crystal  symmetry  system  theory  result
Pa₃Pt(101) surface  Pnma  -  DFT-r2SCAN  work function 3.32 eV
Co₅Zn₂GaSi₂(105) surface  P4mm  slab: large  DFT-r2SCAN  r²SCAN adsorption energy of H -0.71 eV